Calculated properties

We ran PBEsol on YFe2NiGa4 (No. 166) and found that its lowest optical phonon at the zone centre (negative if imaginary) is 104.1 cm⁻¹.
When PbSb2O6 (lead metaantimonate) (No. 162) (at 7.5 GPa) is calculated with GLLB-SC, the computed smallest direct gap is 3.525 eV.
When L10 NiFe (No. 123) (+3% uniaxial strain along [100]) is calculated with EAM (force field) (remark: not the ground state), the energy relative to the unstrained cell is 5.067 meV/atom and the uniaxial stress, positive in tension is 4.459 GPa.
When GaAl4PAs4 (No. 160) is calculated with HSE06, the computed smallest direct gap is 2.284 eV.
We ran HSE03+SOC on PtO2F (No. 20) (remark: doubtful: it relaxed to a cell whose proportions differ from the given one's by over 8%) and found that its density of states within about 0.2 eV of the Fermi level is 0.262 states/eV per atom.
When TiTe3 (titanium tritelluride) (No. 123) (+2% biaxial strain in the (110) plane, other dimensions held) is calculated with r2SCAN, the density of states within about 0.2 eV of the Fermi level is 0.510 states/eV per atom, the mean Fermi velocity is 7.563 10⁵ m/s, the spin polarisation near the Fermi level is 47.85 %, the largest spin moment on one atom is 1.648 μB, the energy relative to the unstrained cell is 9.673 meV/atom and the mean in-plane stress, positive in tension is 2.553 GPa.
When Pt4Pd4Ga (I4/mmm) (on the lattice of Pt4Ni4Ga) is calculated with PBEsol, the density of states within about 0.2 eV of the Fermi level is 0.810 states/eV per atom, the shear modulus (Hill average) is 121.2 GPa, the Young's modulus (Hill average) is 333.6 GPa, the elastic constant C11 is 666.8 GPa, the elastic constant C12 is 282.0 GPa and the elastic constant C13 is 399.9 GPa.
We ran r2SCAN on Hf3In2 (No. 166) and found that its density of states within about 0.2 eV of the Fermi level is 0.884 states/eV per atom.